Relaxed structures from a DFT study of these cases:
- a Si dangling bond (backed by three Si) with P in place of the Si near the interface of HfSiO4 on Si(001)
- a Si dangling bond (backed by three Si) near the interface of HfSiO4 on Si(001)

They can include metastable forms and reference structures, such as a clean host or a free molecule. Learned potentials proposed many of the starting structures, and made any amorphous part.

A periodic cell (H3Hf19O88PSi122, charge -2), relaxed in r2SCAN:
233
Lattice="10.8885 0 0 0 10.8885 0 -1.2979 0.0441 32.6726" pbc="T T T"
O 9.242 1.432 0.134
O 1.2 3.936 0.072
O 3.569 6.813 0.051
Si 4.836 5.81 0.448
Si 0.246 5.222 0.474
Si 5.681 10.183 0.513
Si 8.104 2.5 0.645
P 7.45 8.619 0.559
Si 10.314 0.32 0.695
Si 2.272 2.89 0.775
Si 2.543 7.92 0.75
Si 9.316 4.193 1.744
Si 6.495 1.229 1.789
Si 6.449 6.976 1.808
Si 3.845 4.173 1.923
Si 3.844 9.512 1.882
Si 9.081 9.565 1.892
Si 1.016 1.401 2.056
Si 1.085 6.729 2.08
Si 7.876 5.529 3.078
Si 5.18 2.684 3.157
Si 10.509 8.181 3.211
Si 2.459 10.889 3.239
Si 7.844 0.045 3.331
Si 10.567 2.851 3.302
Si 5.1 8.154 3.336
Si 2.495 5.438 3.407
Si 6.55 4.108 4.494
Si 3.796 1.389 4.593
Si 9.217 1.445 4.638
Si 9.176 6.826 4.587
Si 1.049 9.532 4.567
Si 1.069 4.105 4.703
Si 3.797 6.829 4.742
Si 6.483 9.544 4.66
Si 10.605 0.042 5.929
Si 5.127 0.039 5.981
Si 2.435 2.712 5.992
Si 7.862 2.798 5.963
Si 5.205 5.429 5.956
Si 10.562 5.498 5.968
Si 2.389 8.21 5.996
Si 7.854 8.173 5.983
Si 6.504 1.413 7.314
Si 3.812 4.095 7.316
Si 1.032 6.846 7.338
Si 9.242 9.562 7.296
Si 1.067 1.362 7.353
Si 9.226 4.131 7.35
Si 6.519 6.803 7.362
Si 3.764 9.571 7.355
Si 7.872 0.031 8.636
Si 2.431 5.474 8.634
Si 2.42 0.027 8.726
Si -0.297 2.749 8.68
Si 5.162 2.756 8.678
Si 7.883 5.471 8.728
Si -0.307 8.214 8.675
Si 5.134 8.185 8.683
Si 3.816 1.407 10.042
Si 9.205 1.381 10.026
Si 1.095 4.122 10.021
Si 3.759 6.822 10.042
Si 6.529 9.557 10.027
Si 6.503 4.102 10.074
Si 9.241 6.864 10.058
Si 1.054 9.534 10.066
Si -0.327 0.018 11.364
Si 5.178 0.042 11.373
Si 7.844 2.708 11.409
Si 2.483 2.791 11.372
Si -0.26 5.497 11.358
Si 5.133 5.485 11.396
Si 2.414 8.172 11.42
Si 7.872 8.204 11.412
Si 1.096 1.387 12.618
Si 9.242 4.125 12.652
Si 3.823 9.565 12.71
Si 6.483 1.36 12.839
Si 3.823 4.131 12.814
Si 1.061 6.813 12.816
Si 6.486 6.844 12.761
Si 9.222 9.571 12.792
Si -0.231 2.767 13.894
Si 2.433 0.052 13.971
Si 7.851 5.412 14.009
Si -0.327 8.189 14.143
Si 5.166 8.262 14.113
Si 5.149 2.753 14.214
Si 2.465 5.487 14.176
Si 7.846 10.876 14.197
Si 9.32 1.469 15.273
Si 1.055 4.04 15.387
Si 9.083 6.83 15.407
Si 1.148 9.588 15.384
Si 3.656 1.385 15.479
Si 6.608 4.082 15.544
Si 3.857 6.889 15.517
Si 6.519 9.494 15.668
Si -0.502 5.302 16.536
Si -0.123 0.224 16.585
Si 5.625 5.884 16.669
Si 2.015 2.459 16.849
Si 8.357 2.984 16.758
Si 7.319 7.544 16.85
Si 2.738 8.538 16.772
Si 4.896 10.8 16.789
O 9.366 4.211 17.236
O 0.899 1.298 17.397
O 3.84 9.655 17.529
H 9.982 10.363 17.6
O 0.316 6.17 17.655
O 5.355 0.827 18.089
O 8.194 2.075 18.089
H 5.239 5.525 18.057
O 2.393 2.999 18.341
O 2.089 8.198 18.256
O 7.627 7.542 18.483
Hf 0.586 7.167 19.266
O 3.153 0.649 19.61
Si 4.785 1.006 19.582
O -0.315 0.464 19.823
O 9.92 8.566 19.755
Hf 3.197 9.412 19.799
Hf 8.837 1.743 19.92
Hf 1.511 2.092 19.906
O 9.807 5.893 19.996
O -0.122 3.264 20.122
O 4.152 7.737 20.091
O 5.091 2.449 20.223
O 7.522 0.397 20.287
O 4.323 5.051 20.251
O 1.935 6.259 20.312
Hf 8.243 7.3 20.326
O 1.283 9.243 20.302
O 5.209 10.544 20.449
O 8.32 3.647 20.457
Si -0.221 9.852 20.48
Si 9.717 4.396 20.705
Si 3.504 6.376 20.725
Si 4.225 3.615 20.991
O 2.689 3.155 21.058
O 7.599 8.993 21.253
Si 6.625 10.372 21.414
O 7.045 6.233 21.645
O 1.382 0.952 21.874
O 3.175 9.762 22.035
O -0.616 9.902 22.046
O 9.34 1.666 22.1
O 9.974 4.739 22.281
O 3.61 6.578 22.309
O 9.291 7.367 22.346
O 4.888 3.881 22.489
O 6.917 0.57 22.637
O 5.741 9.253 22.594
Si 2.666 0.294 22.688
O 3.832 1.354 22.919
Si 8.022 1.671 23.107
Si 9.659 6.037 23.21
Hf 7.343 8.01 23.172
Hf -0.178 0.397 23.286
Hf 6.545 5.052 23.301
Hf 4.119 8.211 23.297
O 7.323 3.107 23.357
O 5.735 6.97 23.879
O 8.249 5.883 24.041
O 2.076 7.992 24.013
O 1.857 10.893 24.083
Hf 4.591 2.678 24.186
O 0.037 6.185 24.184
O 8.902 0.996 24.343
O 7.854 9.131 24.654
Si 1.34 6.819 24.878
O -0.228 10.024 24.941
O 5.695 1.301 25.01
O 5.632 4.387 25.166
O 2.433 5.661 25.215
O 3.974 9.197 25.168
O 3.029 3.116 25.322
Hf 1.754 9.436 25.711
Hf 8.873 10.32 25.784
Si 2.541 4.385 26.208
O 0.966 7.684 26.196
Si 5.922 1.092 26.575
Si 4.527 9.262 26.699
O 7.458 0.675 26.921
O 1.088 4.257 26.946
O -1.038 1.176 26.959
O 5.664 8.165 27.065
O 5.064 10.729 27.073
Hf 5.724 4.418 27.208
O 1.229 10.65 27.19
O 5.629 2.488 27.298
O 3.605 4.612 27.441
O 9.007 9.171 27.397
O 3.167 9.097 27.54
O 7.647 4.696 27.738
Si 0.23 0.772 27.825
O 1.155 2.002 28.422
O 5.211 6.138 28.643
Si 5.826 7.644 28.62
Hf 8.428 1.083 28.681
Hf 0.622 4.087 28.797
O 9.59 3.19 28.897
Si 8.506 8.877 28.898
Si 8.666 4.583 28.992
O 7.415 7.665 28.976
O 3.562 0.83 29.109
O -0.903 5.593 29.065
O -0.562 0.28 29.185
O 5.267 3.801 29.546
O 7.865 10.25 29.46
Si 2.329 1.685 29.612
O 1.639 5.709 29.646
O 4.94 8.559 29.591
Hf 3.703 5.045 29.718
Hf 3.385 9.765 29.728
O 7.184 2.063 29.773
O -1.055 8.493 29.816
O 2.432 3.302 29.909
O 1.648 8.775 29.963
O 7.739 4.535 30.331
Si 6.561 3.385 30.434
Hf 0.203 7.01 30.436
O 1.591 0.665 30.645
Hf 0.203 10.096 30.772
O 3.989 5.411 31.594
O 3.9 10.205 31.625
O -0.936 6.089 31.728
O 6.115 3.177 31.961
O -1.069 10.782 32.041
O 0.393 8.429 32.079
H 1.69 2.239 32.357

A periodic cell (H3Hf19O88PSi122, charge -1, net moment 1 μB), relaxed in r2SCAN:
233
Lattice="10.8885 0 0 0 10.8885 0 -1.2979 0.0441 32.6726" pbc="T T T"
O 9.245 1.434 0.129
O 1.204 3.939 0.062
O 3.582 6.817 0.056
Si 4.848 5.812 0.433
Si 0.249 5.225 0.458
P 7.456 8.62 0.541
Si 5.684 10.185 0.494
Si 8.105 2.502 0.631
Si 10.317 0.32 0.681
Si 2.548 7.923 0.734
Si 2.278 2.891 0.756
Si 9.32 4.194 1.728
Si 6.497 1.23 1.774
Si 6.46 6.979 1.791
Si 3.852 4.173 1.905
Si 3.847 9.517 1.868
Si 9.085 9.562 1.876
Si 1.022 1.403 2.039
Si 1.091 6.731 2.064
Si 5.185 2.686 3.145
Si 7.882 5.53 3.067
Si 2.464 0.005 3.228
Si 10.517 8.181 3.199
Si 7.848 0.044 3.315
Si 10.572 2.852 3.288
Si 5.107 8.158 3.319
Si 2.5 5.438 3.392
Si 6.554 4.11 4.481
Si 3.8 1.393 4.581
Si 9.222 1.446 4.621
Si 9.182 6.827 4.573
Si 1.055 9.535 4.554
Si 6.487 9.546 4.645
Si 1.073 4.107 4.688
Si 3.802 6.831 4.723
Si 10.609 0.044 5.921
Si 5.209 5.433 5.947
Si 5.133 0.04 5.973
Si 2.438 2.717 5.984
Si 7.867 2.798 5.952
Si 10.568 5.498 5.961
Si 2.395 8.211 5.986
Si 7.857 8.177 5.974
Si 1.07 1.364 7.343
Si 6.51 1.414 7.304
Si 3.815 4.099 7.307
Si 9.23 4.131 7.341
Si 1.038 6.847 7.328
Si 3.769 9.572 7.346
Si 9.246 9.563 7.287
Si 6.522 6.806 7.353
Si 7.875 0.032 8.633
Si 2.435 5.476 8.634
Si 2.423 0.027 8.721
Si -0.294 2.75 8.679
Si 5.165 2.758 8.673
Si 7.884 5.47 8.723
Si -0.303 8.215 8.671
Si 5.138 8.187 8.682
Si 3.818 1.409 10.036
Si 9.208 1.381 10.023
Si 1.098 4.123 10.018
Si 3.762 6.824 10.04
Si 6.532 9.559 10.024
Si 6.504 4.103 10.069
Si 9.244 6.864 10.052
Si 1.056 9.535 10.062
Si -0.326 0.017 11.367
Si 5.179 0.043 11.374
Si 7.844 2.709 11.41
Si 2.485 2.791 11.374
Si -0.259 5.497 11.36
Si 5.134 5.484 11.398
Si 2.415 8.173 11.422
Si 7.875 8.203 11.411
Si 1.097 1.388 12.621
Si 9.243 4.124 12.653
Si 3.825 9.565 12.71
Si 6.483 1.361 12.838
Si 3.824 4.131 12.817
Si 1.063 6.812 12.816
Si 6.487 6.843 12.759
Si 9.223 9.57 12.792
Si -0.233 2.766 13.907
Si 2.436 0.051 13.982
Si 7.85 5.411 14.02
Si -0.327 8.185 14.149
Si 5.164 8.258 14.123
Si 5.148 2.753 14.222
Si 2.464 5.484 14.186
Si 7.844 10.874 14.2
Si 9.316 1.462 15.28
Si 1.052 4.041 15.4
Si 9.083 6.83 15.416
Si 1.148 9.58 15.387
Si 3.66 1.386 15.489
Si 3.854 6.884 15.53
Si 6.604 4.082 15.555
Si 6.518 9.498 15.674
Si -0.129 0.211 16.591
Si -0.503 5.305 16.557
Si 5.622 5.883 16.688
Si 8.355 2.978 16.774
Si 2.734 8.535 16.795
Si 4.893 10.797 16.805
Si 2.011 2.454 16.866
Si 7.318 7.547 16.867
O 9.361 4.21 17.24
O 0.896 1.288 17.381
O 3.841 9.65 17.527
H 9.98 10.349 17.608
O 0.316 6.178 17.663
O 5.353 0.824 18.099
O 8.197 2.062 18.093
H 5.243 5.526 18.078
O 2.076 8.207 18.269
O 2.381 2.991 18.354
O 7.626 7.541 18.491
Hf 0.58 7.168 19.288
O 3.148 0.647 19.615
Si 4.781 1.004 19.593
O -0.317 0.459 19.829
O 9.912 8.567 19.763
Hf 3.192 9.414 19.844
Hf 8.834 1.734 19.936
Hf 1.511 2.096 19.943
O 9.806 5.89 20.002
O -0.122 3.264 20.134
O 4.151 7.735 20.083
O 5.088 2.448 20.227
O 7.513 0.393 20.294
O 4.326 5.049 20.25
O 1.937 6.257 20.316
Hf 8.239 7.296 20.345
O 1.272 9.23 20.323
O 8.317 3.644 20.453
Si -0.229 9.849 20.493
O 5.202 10.541 20.46
Si 9.711 4.393 20.713
Si 3.508 6.374 20.727
Si 4.23 3.617 21
O 2.692 3.162 21.075
O 7.594 8.992 21.263
Si 6.62 10.369 21.428
O 7.042 6.23 21.651
O 1.383 0.951 21.88
O 3.171 9.76 22.041
O 9.336 1.664 22.102
O -0.626 9.905 22.058
O 9.962 4.737 22.289
O 3.615 6.579 22.309
O 9.29 7.365 22.347
O 4.893 3.881 22.494
O 6.915 0.572 22.645
O 5.736 9.251 22.603
Si 2.665 0.293 22.7
O 3.834 1.351 22.919
Si 8.021 1.671 23.114
Si 9.657 6.038 23.216
Hf 7.342 8.008 23.185
Hf -0.181 0.396 23.3
Hf 6.547 5.047 23.313
Hf 4.123 8.202 23.313
O 7.33 3.11 23.362
O 5.733 6.969 23.891
O 8.246 5.894 24.049
O 2.077 7.99 24.017
O 1.855 10.894 24.091
Hf 4.585 2.677 24.191
O 0.037 6.185 24.185
O 8.904 0.997 24.348
O 7.848 9.137 24.658
Si 1.341 6.816 24.88
O -0.23 10.021 24.947
O 5.694 1.303 25.011
O 5.628 4.386 25.165
O 2.435 5.657 25.212
O 3.97 9.199 25.174
O 3.023 3.111 25.325
Hf 1.751 9.432 25.717
Hf 8.87 10.321 25.79
Si 2.536 4.383 26.207
O 0.969 7.678 26.201
Si 5.92 1.095 26.576
Si 4.53 9.265 26.702
O 7.455 0.676 26.921
O 1.081 4.259 26.941
O -1.04 1.176 26.957
O 5.667 8.17 27.068
O 5.061 10.734 27.076
Hf 5.723 4.42 27.207
O 1.224 10.64 27.201
O 5.629 2.491 27.298
O 3.6 4.61 27.442
O 9.001 9.171 27.398
O 3.17 9.096 27.545
O 7.643 4.701 27.736
Si 0.227 0.772 27.823
O 1.154 2.003 28.416
O 5.207 6.139 28.638
Si 5.824 7.645 28.622
Hf 8.424 1.086 28.68
Hf 0.618 4.085 28.791
O 9.586 3.193 28.894
Si 8.498 8.88 28.899
Si 8.663 4.587 28.989
O 7.411 7.665 28.983
O 3.562 0.83 29.104
O -0.906 5.597 29.061
O -0.567 0.287 29.185
O 5.263 3.803 29.542
O 7.86 10.254 29.462
Si 2.329 1.685 29.604
O 1.636 5.71 29.641
O 4.936 8.558 29.594
Hf 3.699 5.046 29.704
Hf 3.381 9.762 29.71
O 7.181 2.065 29.776
O -1.059 8.498 29.812
O 2.429 3.303 29.906
O 1.641 8.771 29.952
O 7.737 4.538 30.33
Si 6.558 3.389 30.428
Hf 0.197 7.011 30.414
O 1.592 0.664 30.638
Hf 0.205 10.096 30.757
O 3.996 5.413 31.585
O 3.896 10.206 31.616
O -0.941 6.095 31.72
O 6.112 3.182 31.957
O -1.065 10.777 32.036
O 0.397 8.427 32.069
H 1.694 2.236 32.34

A periodic cell (H3Hf19O88PSi122), relaxed in r2SCAN:
233
Lattice="10.8885 0 0 0 10.8885 0 -1.2979 0.0441 32.6726" pbc="T T T"
O 9.237 1.428 0.125
O 1.197 3.931 0.054
O 3.583 6.814 0.059
Si 0.246 5.222 0.44
Si 4.849 5.808 0.421
P 7.454 8.615 0.526
Si 5.681 10.181 0.482
Si 8.099 2.5 0.621
Si 10.312 0.315 0.669
Si 2.274 2.885 0.74
Si 2.544 7.921 0.723
Si 9.317 4.191 1.714
Si 6.492 1.226 1.762
Si 6.459 6.976 1.778
Si 3.848 4.167 1.889
Si 3.842 9.515 1.856
Si 9.081 9.555 1.86
Si 1.018 1.4 2.026
Si 1.087 6.726 2.049
Si 5.179 2.682 3.131
Si 7.879 5.526 3.052
Si 10.514 8.176 3.184
Si 2.459 10.89 3.214
Si 7.845 0.039 3.299
Si 10.568 2.849 3.274
Si 5.105 8.155 3.304
Si 2.494 5.432 3.375
Si 6.548 4.107 4.464
Si 1.051 9.531 4.537
Si 3.794 1.39 4.566
Si 9.218 1.441 4.603
Si 9.178 6.824 4.558
Si 6.484 9.543 4.629
Si 1.068 4.104 4.672
Si 3.798 6.827 4.702
Si 10.604 0.04 5.908
Si 7.863 2.794 5.937
Si 5.203 5.431 5.933
Si 10.564 5.494 5.949
Si 5.129 0.036 5.96
Si 2.432 2.715 5.972
Si 2.392 8.207 5.971
Si 7.852 8.174 5.961
Si 1.064 1.361 7.33
Si 6.505 1.411 7.289
Si 3.81 4.098 7.293
Si 9.225 4.126 7.327
Si 1.035 6.844 7.314
Si 6.516 6.803 7.339
Si 3.766 9.567 7.331
Si 9.24 9.561 7.273
Si 7.871 0.029 8.627
Si 2.43 5.474 8.629
Si 2.419 0.024 8.713
Si -0.299 2.747 8.674
Si 5.16 2.756 8.665
Si 7.879 5.467 8.716
Si -0.307 8.212 8.664
Si 5.135 8.184 8.677
Si 3.814 1.406 10.028
Si 9.203 1.378 10.018
Si 1.093 4.12 10.011
Si 3.758 6.822 10.035
Si 9.241 6.859 10.043
Si 6.528 9.558 10.018
Si 6.498 4.1 10.062
Si 1.051 9.533 10.055
Si 5.174 0.042 11.377
Si 7.839 2.707 11.413
Si 2.482 2.788 11.378
Si -0.263 5.495 11.364
Si 5.129 5.479 11.401
Si 2.41 8.172 11.425
Si 7.873 8.201 11.413
Si -0.33 10.903 11.372
Si 1.094 1.386 12.625
Si 9.238 4.122 12.657
Si 3.822 9.563 12.714
Si 6.479 1.36 12.841
Si 3.82 4.129 12.822
Si 1.059 6.81 12.82
Si 6.484 6.839 12.759
Si 9.22 9.566 12.795
Si -0.238 2.764 13.925
Si 2.433 0.049 13.999
Si 7.846 5.408 14.037
Si 5.161 8.253 14.138
Si 5.145 2.753 14.235
Si 2.46 5.482 14.201
Si -0.33 8.181 14.16
Si 7.84 10.872 14.207
Si 9.31 1.457 15.291
Si 1.048 4.043 15.416
Si 9.081 6.829 15.429
Si 1.144 9.571 15.398
Si 3.662 1.386 15.502
Si 3.85 6.879 15.546
Si 6.597 4.081 15.573
Si 6.517 9.501 15.683
Si -0.137 0.202 16.603
Si -0.504 5.31 16.581
Si 5.618 5.883 16.712
Si 8.354 2.974 16.795
Si 2.732 8.535 16.82
Si 4.894 10.797 16.821
Si 2.008 2.449 16.885
Si 7.317 7.55 16.889
O 9.355 4.212 17.248
O 0.893 1.28 17.368
O 3.845 9.648 17.521
H 9.973 10.343 17.621
O 0.318 6.189 17.669
O 5.356 0.823 18.108
O 8.206 2.048 18.101
H 5.243 5.526 18.102
O 2.069 8.216 18.283
O 2.376 2.983 18.368
O 7.629 7.54 18.502
Hf 0.581 7.169 19.312
O 3.152 0.645 19.621
Si 4.785 1.002 19.607
O -0.309 0.453 19.838
O 9.913 8.567 19.772
Hf 3.195 9.418 19.894
Hf 8.841 1.725 19.957
Hf 1.518 2.1 19.982
O 9.811 5.887 20.008
O -0.115 3.264 20.146
O 4.157 7.734 20.077
O 5.093 2.449 20.231
O 7.515 0.387 20.302
O 4.339 5.048 20.253
O 1.949 6.252 20.318
O 1.271 9.215 20.348
Hf 8.241 7.292 20.366
O 8.323 3.639 20.452
Si -0.229 9.845 20.51
O 5.205 10.539 20.472
Si 9.714 4.391 20.723
Si 3.52 6.374 20.73
Si 4.245 3.621 21.01
O 2.704 3.171 21.093
O 7.598 8.989 21.274
Si 6.624 10.365 21.442
O 7.047 6.226 21.658
O 1.391 0.949 21.89
O 9.34 1.662 22.107
O 3.174 9.76 22.054
O -0.626 9.906 22.072
O 9.963 4.734 22.297
O 3.624 6.582 22.31
O 9.297 7.362 22.349
O 4.906 3.881 22.502
O 5.739 9.248 22.613
Si 2.672 0.295 22.717
O 6.92 0.572 22.654
O 3.843 1.351 22.919
Si 8.027 1.67 23.123
Si 9.664 6.037 23.224
Hf 7.349 8.005 23.199
Hf -0.175 0.394 23.318
Hf 6.556 5.04 23.329
Hf 4.135 8.194 23.333
O 7.344 3.112 23.37
O 5.739 6.966 23.904
O 2.086 7.989 24.025
O 8.252 5.901 24.057
O 1.86 10.897 24.105
Hf 4.585 2.677 24.2
O 0.045 6.185 24.189
O 8.913 0.996 24.353
O 7.849 9.142 24.663
Si 1.349 6.814 24.887
O 5.692 1.301 25.015
O -0.225 10.019 24.957
O 5.63 4.382 25.168
O 2.443 5.654 25.214
O 3.975 9.202 25.182
O 3.022 3.105 25.331
Hf 1.755 9.428 25.73
Hf 8.873 10.32 25.8
Si 2.536 4.379 26.21
O 0.976 7.674 26.209
Si 5.923 1.094 26.58
Si 4.538 9.265 26.708
O 7.459 0.678 26.922
O 1.079 4.258 26.939
O -1.039 1.172 26.957
O 5.67 8.166 27.073
O 5.068 10.732 27.084
Hf 5.724 4.419 27.213
O 1.219 10.623 27.222
O 5.632 2.491 27.301
O 3.597 4.605 27.447
O 8.995 9.165 27.402
O 3.175 9.095 27.549
O 7.642 4.702 27.738
Si 0.225 0.769 27.827
O 1.156 2 28.413
O 5.204 6.137 28.641
Si 5.822 7.643 28.628
Hf 8.421 1.09 28.683
Hf 0.616 4.081 28.787
O 9.584 3.194 28.895
Si 8.49 8.881 28.903
Si 8.662 4.588 28.99
O 7.407 7.664 28.996
O 3.565 0.828 29.102
O -0.906 5.598 29.059
O -0.573 0.294 29.191
O 5.262 3.802 29.538
O 7.856 10.256 29.464
Si 2.331 1.683 29.6
O 1.635 5.708 29.638
O 4.93 8.555 29.598
Hf 3.694 5.043 29.696
Hf 3.374 9.758 29.697
O 7.179 2.063 29.784
O -1.064 8.501 29.813
O 2.427 3.299 29.907
O 1.634 8.762 29.947
O 7.736 4.539 30.332
Si 6.556 3.391 30.425
Hf 0.194 7.01 30.396
O 1.594 0.656 30.632
Hf 0.203 10.092 30.748
O 3.997 5.409 31.581
O 3.891 10.204 31.61
O -0.943 6.095 31.711
O 6.105 3.186 31.956
O -1.063 10.774 32.034
O 0.394 8.424 32.065
H 1.69 2.224 32.329

A periodic cell (H3Hf19O88PSi122), relaxed in HSE06:
233
Lattice="10.8885 0 0 0 10.8885 0 -1.2979 0.0441 32.6726" pbc="T T T"
O 1.19 3.933 0.093
O 3.589 6.815 0.092
O 9.245 1.426 0.153
Si 4.849 5.806 0.439
Si 0.243 5.224 0.465
Si 5.679 10.179 0.504
Si 8.105 2.497 0.633
P 7.447 8.622 0.556
Si 10.312 0.31 0.695
Si 2.544 7.92 0.738
Si 2.269 2.887 0.766
Si 9.316 4.19 1.731
Si 6.496 1.225 1.776
Si 6.458 6.976 1.796
Si 3.848 4.168 1.907
Si 3.843 9.511 1.876
Si 9.074 9.557 1.885
Si 1.017 1.398 2.048
Si 1.086 6.729 2.067
Si 5.181 2.68 3.142
Si 7.879 5.526 3.066
Si 10.512 8.176 3.2
Si 2.462 10.888 3.23
Si 7.841 0.041 3.317
Si 10.567 2.849 3.288
Si 5.104 8.153 3.318
Si 2.495 5.433 3.389
Si 6.549 4.105 4.472
Si 1.051 9.53 4.548
Si 3.797 1.389 4.576
Si 9.218 1.442 4.615
Si 9.178 6.821 4.569
Si 6.482 9.541 4.639
Si 1.069 4.103 4.681
Si 3.798 6.826 4.715
Si 10.604 0.039 5.913
Si 7.862 2.793 5.944
Si 5.205 5.427 5.939
Si 5.129 0.034 5.967
Si 2.433 2.713 5.978
Si 10.565 5.492 5.956
Si 2.392 8.206 5.978
Si 7.852 8.172 5.968
Si 1.065 1.359 7.332
Si 6.506 1.409 7.293
Si 3.811 4.095 7.295
Si 9.226 4.124 7.33
Si 1.036 6.842 7.317
Si 6.517 6.8 7.342
Si 3.765 9.565 7.335
Si 9.242 9.559 7.275
Si 7.872 0.026 8.625
Si 2.432 5.471 8.627
Si 2.418 0.021 8.714
Si -0.298 2.743 8.672
Si 5.16 2.753 8.664
Si 7.879 5.464 8.716
Si -0.306 8.21 8.662
Si 5.135 8.181 8.675
Si 3.813 1.404 10.024
Si 9.204 1.375 10.014
Si 1.095 4.115 10.005
Si 3.759 6.82 10.03
Si 9.241 6.857 10.038
Si 6.529 9.554 10.012
Si 6.499 4.096 10.059
Si 1.051 9.53 10.052
Si 5.175 0.039 11.365
Si 7.839 2.703 11.406
Si 2.482 2.787 11.371
Si -0.262 5.49 11.351
Si 5.129 5.476 11.393
Si 2.41 8.169 11.418
Si 7.873 8.197 11.404
Si -0.33 10.9 11.365
Si 1.093 1.384 12.615
Si 9.239 4.12 12.642
Si 6.484 6.836 12.747
Si 3.824 9.561 12.7
Si 6.476 1.356 12.829
Si 3.821 4.126 12.812
Si 1.06 6.803 12.805
Si 9.218 9.562 12.784
Si -0.241 2.762 13.91
Si 2.437 0.047 13.982
Si 7.846 5.405 14.021
Si -0.331 8.174 14.138
Si 5.162 8.251 14.122
Si 5.146 2.751 14.22
Si 2.461 5.48 14.186
Si 7.833 10.864 14.192
Si 9.301 1.452 15.268
Si 1.048 4.041 15.398
Si 9.079 6.826 15.408
Si 1.146 9.561 15.367
Si 3.663 1.386 15.485
Si 3.853 6.88 15.526
Si 6.601 4.078 15.553
Si 6.511 9.493 15.67
Si -0.139 0.19 16.559
Si -0.505 5.309 16.558
Si 5.622 5.882 16.685
Si 8.354 2.969 16.778
Si 2.73 8.536 16.801
Si 4.888 10.794 16.809
Si 1.999 2.439 16.86
Si 7.321 7.545 16.873
O 9.355 4.208 17.211
O 0.894 1.262 17.308
O 3.835 9.651 17.502
H 9.982 10.337 17.589
O 0.302 6.185 17.657
O 5.347 0.814 18.101
O 8.211 2.06 18.093
H 5.236 5.519 18.07
O 2.346 2.963 18.349
O 2.066 8.215 18.259
O 7.638 7.536 18.483
Hf 0.586 7.168 19.291
O 3.155 0.651 19.62
Si 4.786 1.004 19.6
O -0.319 0.453 19.825
O 9.919 8.564 19.763
Hf 3.196 9.424 19.884
Hf 8.836 1.73 19.951
Hf 1.526 2.112 19.989
O 9.816 5.889 20.006
O 4.153 7.74 20.053
O 5.09 2.455 20.217
O -0.113 3.264 20.153
O 7.504 0.401 20.302
O 4.346 5.058 20.25
O 1.957 6.26 20.298
O 1.273 9.222 20.322
O 8.332 3.644 20.448
Hf 8.245 7.296 20.353
Si -0.226 9.847 20.494
O 5.202 10.546 20.47
Si 9.719 4.395 20.721
Si 3.522 6.385 20.714
Si 4.254 3.63 21.003
O 2.715 3.185 21.085
O 7.593 8.991 21.262
Si 6.624 10.369 21.438
O 7.059 6.236 21.657
O 1.391 0.956 21.884
O 3.172 9.768 22.048
O 9.334 1.658 22.103
O -0.613 9.908 22.054
O 9.964 4.742 22.293
O 3.627 6.61 22.29
O 9.295 7.367 22.34
O 4.913 3.882 22.495
O 5.741 9.251 22.607
Si 2.667 0.299 22.711
O 6.924 0.567 22.654
O 3.827 1.359 22.931
Si 8.027 1.668 23.122
Si 9.665 6.046 23.215
Hf 7.351 8.008 23.188
Hf -0.181 0.393 23.308
Hf 6.566 5.041 23.325
Hf 4.138 8.201 23.337
O 7.345 3.108 23.366
O 5.742 6.967 23.889
O 8.257 5.908 24.049
O 2.095 7.986 24.035
O 1.847 10.895 24.091
Hf 4.578 2.687 24.2
O 0.047 6.196 24.175
O 8.915 0.996 24.349
O 7.863 9.13 24.66
Si 1.342 6.818 24.888
O 5.68 1.315 25.022
O -0.232 10.029 24.951
O 5.636 4.386 25.163
O 2.428 5.658 25.229
O 3.963 9.208 25.193
O 3.023 3.121 25.333
Hf 1.743 9.435 25.724
Hf 8.866 10.318 25.799
Si 2.533 4.384 26.22
O 0.96 7.684 26.199
Si 5.916 1.101 26.582
Si 4.518 9.281 26.72
O 7.448 0.67 26.922
O -1.053 1.171 26.973
O 1.085 4.251 26.954
O 5.646 8.18 27.086
O 5.052 10.747 27.085
Hf 5.724 4.426 27.213
O 1.208 10.644 27.202
O 5.643 2.5 27.303
O 8.991 9.177 27.413
O 3.601 4.61 27.45
O 3.16 9.115 27.56
O 7.64 4.708 27.744
Si 0.216 0.77 27.834
O 1.141 1.998 28.43
O 5.197 6.14 28.643
Si 5.806 7.649 28.634
Hf 8.415 1.086 28.683
Hf 0.609 4.08 28.796
O 9.578 3.196 28.895
Si 8.484 8.885 28.909
Si 8.657 4.584 28.994
O 7.391 7.679 28.994
O 3.545 0.825 29.127
O -0.911 5.591 29.074
O -0.578 0.289 29.196
O 7.857 10.259 29.474
Si 2.312 1.68 29.617
O 5.264 3.811 29.554
O 4.912 8.547 29.609
Hf 3.691 5.038 29.71
O 1.625 5.702 29.653
Hf 3.366 9.76 29.723
O 7.181 2.069 29.784
O -1.075 8.495 29.823
O 2.417 3.297 29.91
O 1.621 8.776 29.959
O 7.735 4.537 30.335
Si 6.56 3.39 30.432
Hf 0.18 7.004 30.411
O 1.576 0.661 30.651
Hf 0.189 10.09 30.762
O 3.983 5.406 31.596
O 3.888 10.201 31.634
O -0.942 6.09 31.735
O 6.121 3.18 31.964
O 0.402 8.415 32.073
O -1.064 10.757 32.066
H 1.674 2.232 32.345
